Computed values

r2SCAN gives LiPr2RuO6 (P21/c, no. 14) (remark: 4f levels left out) a ΔE_hull of 0.0 meV atom⁻¹, a mass density of 6.63 g/cm^3 and a net magnetic moment excluding 4f moments of 0.00 μB per formula unit.
r2SCAN+rVV10 gives C11H11NO3S (P-1, no. 2) a mean atoms-in-molecules (AIM) basin volume for C of 8.8 Å3, a mean atoms-in-molecules (AIM) basin volume for H of 5.7 Å3, a mean atoms-in-molecules (AIM) basin volume for O of 16.5 Å3, a mean atoms-in-molecules (AIM) basin volume for N of 10.7 Å3 and a mean atoms-in-molecules (AIM) basin volume for S of 26.3 Å3.
r2SCAN gives Au2CuAl (Cm, no. 8) a worst-axis resistivity scaling figure of merit ρ_0 × λ of 11.7 ×10⁻¹⁶ Ω m².
r2SCAN gives Mg2PdSi2 (C2/m, no. 12) a G-modulus of 35.2 GPa, a tensile modulus of 94.0 GPa, a negative ratio of transverse to axial strain of 0.33, a mass density of 4.10 g/cm^3, a bulk modulus B of 93.3 GPa and a universal anisotropy index (5G_V/G_R + K_V/K_R − 6) of 1.8.
r2SCAN predicts that YCu2GaGe (P4/nmm, no. 129) has a Cu–Ge nearest-neighbor distance of 2.34 angstrom, a Cu–Ga nearest-neighbor distance of 2.45 angstrom and an Y–Ge nearest-neighbor distance of 3.07 angstrom.
r2SCAN predicts that Sr4Au9Ga13 (P-6m2) has an E_form of -0.53 eV per atom.
r2SCAN+rVV10 gives Cs2ZnGeTe4 (I-42m, no. 121) an energy separation ΔE to the next valence band of 0.00 eV.
r2SCAN+U gives KPuO2(NO3)3 (C2/c, no. 15) a N–O nearest-neighbor distance of 1.21 angstrom, a Pu–O nearest-neighbor distance of 1.73 angstrom and a K–O nearest-neighbor distance of 2.90 angstrom.
r2SCAN predicts that Y3Pt2Sn3 (P-62m, no. 189) has a real part of the dielectric constant at a wavelength of 633 nm of -1.9 and an optical dielectric constant (imaginary part, 633 nm) of 18.
HSE06 gives Ca6Se5S (C2/m) a calculated min. direct gap of 3.73 eV, a calculated energy gap including spin-orbit interaction of 2.88 eV and a calculated minimum vertical band gap in the presence of SOC of 3.62 eV.
r2SCAN+rVV10 predicts that Ba6Te3SCl2 (C2/m) has a Ba–S nearest-neighbor distance of 3.19 angstrom, a Ba–Cl nearest-neighbor distance of 3.30 angstrom and a Ba–Te nearest-neighbor distance of 3.37 angstrom.
r2SCAN gives Sr2La3Sn4 (P21/c, no. 14) a Sr 4d PDOS at E_F (states/eV/Sr atom) of 0.20, a La 5d PDOS at E_F (states/eV/La atom) of 0.58, a La 4f PDOS at E_F (states/eV/La atom) of 0.043, a Sn 5s PDOS at E_F (states/eV/Sn atom) of 0.011 and a Sn 5p PDOS at E_F (states/eV/Sn atom) of 0.15.
r2SCAN+rVV10 predicts that the 121Sb Mössbauer effect in Ba2MgBiSb (Cmc21, no. 36) has a Sb Mössbauer shift δ (w.r.t. InSb) of 1.18 mm/s, a Sb quadrupole coupling constant of -5.48 mm/s, a principal EFG component V_zz at the Sb site of 12.5 ×10²¹ V/m² and an electric field gradient asymmetry η at the antimony nucleus of 0.83.
r2SCAN+U predicts that FeCr2IrO8 (Cmmm, no. 65) has an ε_2^inter(3 eV) of 3.9 and an ε_2^inter(5 eV) of 5.7.
r2SCAN predicts that Ta4VRu5 (P4/mmm, no. 123) has a ħω_p (intraband, unscreened) of 4.83 eV, an unscreened plasma energy (minimum over polarisation directions) of 3.71 eV, an energy of the lowest plasmon mode of 10.48 eV, a solar absorptance of an opaque sample of 39 %, a light transmittance τ_v of a 10 nm layer of 15 % and a width of the photon-energy range with hyperbolic dispersion of 0.00 eV.
r2SCAN predicts that Co3Ni2Pd2 (C2/m) has a spontaneous magnetization of 1.09 T and a degree of spin polarisation at the Fermi energy of -67 %.